Calculations on PdPtTa₈ (P-1, #2) with PET-MAD-S 1.6 (machine-learned potential) yield a bulk elastic modulus of 174 GPa.
Calculations on Ca₂InPdPt (C2, #5) with PET-OMAD-S (machine-learned potential) yield a bulk elastic modulus of 69 GPa.